Computed values

formula & space group & case & functional & distance from F to Al (the 2 nearest Al among the neighbors of F and of its starting site) [Å] & stretching force constant between F and Al (the 2 nearest Al among the neighbors of F and of its starting site) [eV/Å²] & distance from F to Al (the 3rd to 4th nearest Al among the neighbors of F and of its starting site) [Å] & stretching force constant between F and Al (the 3rd to 4th nearest Al among the neighbors of F and of its starting site) [eV/Å²] \\
\hline
zinc-blende AlP & - & F-on-P substitution, neutral, F relaxed off-center, resembling a vacancy-interstitial pair & hybrid DFT (HSE06) & 1.87 & 3.8 & 3.10 & 0.3 \\
zinc-blende AlAs & F-43m & F on As's site, charge +2, F relaxed off the site & hybrid DFT (HSE06) & 1.92 & 2.0 & 3.68 & -0.3 \\